Calculated properties

Task: estimate the PBEsol on r2SCAN geometries result for the recoil ejection of HfF2 from the surface of fluorinated monoclinic HfO2(-111), with 18.3 F per nm², then modified (O replaced by 2 F: 2.3 per nm²) (kick along the outward normal to the group HfF2 as a whole, which has 5 Hf-F bonds to the surface and whose Hf lies 1.52 Å below the highest atom, 1.31 nm² cell at 0 K) (remark: not checked against measurements).
Answer: E_removal (neutral HfF2 to infinite separation, unrelaxed) 14.78 eV